Simulation summary

1. Hf₂Co₅B₄ in #69, Ru_{Co} (site 1 of 3), 1 in 15: r2SCAN lattice constant a 4.861 Å, b-axis lattice constant 8.870 Å, cell length c 10.66 Å, ⟨d_NN⟩ (dopant site, 4-fold coordination) 2.040 Å, relative change in volume per atom 2.054 %
2. GdCu₂O₄ in #88: PBEsol lattice constant a 5.662 Å, cell length c 9.575 Å
3. La₈Ge₃AsTe₄ in #166, Se_{Te} (site 2 of 2), 1 in 8: r2SCAN lattice constant a 8.962 Å, cell length c 22.36 Å, ⟨d_NN⟩ (dopant site, 6-fold coordination) 3.230 Å, relative change in volume per atom -1.024 %
4. Li₃AlGa₂O₆ in #12, Pb_{Li} (site 2 of 2), 1 in 12: r2SCAN lattice constant a 5.054 Å, b-axis lattice constant 8.769 Å, cell length c 5.255 Å, ⟨d_NN⟩ (dopant site, 6-fold coordination) 2.402 Å, relative change in volume per atom 8.485 %
5. MgY₂Ni₉ in #12, La_{Y}, 1 in 6: PBEsol lattice constant a 8.403 Å, b-axis lattice constant 4.852 Å, cell length c 8.468 Å, ⟨d_NN⟩ (dopant site, 16-fold coordination) 2.987 Å, relative change in volume per atom 0.684 %
6. C11b Cr2Al in I4/mmm, Cu substituting for Cr, 1 in 18: r2SCAN lattice constant a 2.918 Å, cell length c 8.703 Å, ⟨d_NN⟩ (dopant site, 4-fold coordination) 2.481 Å, relative change in volume per atom -0.016 %
7. ordered Hf₀.₇₅Ti₀.₂₅S₀.₅Se₁.₅ in #12: HSE06+D3 lattice constant a 14.01 Å, b-axis lattice constant 3.661 Å, cell length c 12.66 Å, mass density 6.429 g/cm³, mean NN distance 2.566 Å, β angle of the conventional unit cell 116.8 degrees
8. Sr₃Cu₄Al₂ in #12: r2SCAN lattice constant a 11.28 Å, b-axis lattice constant 4.325 Å, cell length c 8.594 Å, mass density 4.625 g/cm³, mean NN distance 2.717 Å, β angle of the conventional unit cell 102.1 degrees
9. Pd₁₃Al₉ in #164, Au_{Pd} (site 1 of 4), 1 in 26: r2SCAN lattice constant a 8.364 Å, cell length c 5.413 Å, ⟨d_NN⟩ (dopant site, 14-fold coordination) 2.899 Å, relative change in volume per atom 0.280 %
10. Ca₆Zn₅Sn in #71: r2SCAN lattice constant a 5.190 Å, b-axis lattice constant 7.421 Å, cell length c 15.62 Å
11. VWGeSi₃ in #99: r2SCAN lattice constant a 3.198 Å, cell length c 7.877 Å, mass density 8.075 g/cm³, mean NN distance 2.541 Å, shortest interatomic distance d_min 2.465 Å
12. AgBC4N4 in P-43m, Na substituting for Ag, 1 in 4: HSE06 lattice constant a 5.815 Å, ⟨d_NN⟩ (dopant site, 4-fold coordination) 2.371 Å, relative change in volume per atom 1.493 %
13. Sc₅SbTe₄ in #87: r2SCAN lattice constant a 9.313 Å, cell length c 5.884 Å
14. KLuO₂ in #194: PBEsol lattice constant a 3.354 Å, cell length c 12.29 Å
15. Mg₂LaCo₉ in #166, Fe_{Co} (6-fold site), 11.1% Fe: PBEsol lattice constant a 4.862 Å, cell length c 23.45 Å, ⟨d_NN⟩ (dopant site, 6-fold coordination) 2.380 Å, relative change in volume per atom 0.534 %
16. Ag₄CdGe₂S₇ in #9, Se_{Ge} (site 2 of 2), 1 in 4: r2SCAN lattice constant a 18.00 Å, b-axis lattice constant 6.854 Å, cell length c 10.49 Å, ⟨d_NN⟩ (dopant site, 4-fold coordination) 2.448 Å, relative change in volume per atom 1.534 %